Simulation summary

BaHo2Te4 (Pnma)
functional: r2SCAN+rVV10
average Bader charge of Ba: 1.41 e
average Bader charge of Ho: 1.79 e
average Bader charge of Te: -1.25 e

ZrNb<sub>2</sub>W (P4/mmm, tetragonal)
functional: r2SCAN
average Bader charge of Zr: 0.69 e
average Bader charge of Nb: 0.06 e
average Bader charge of W: -0.82 e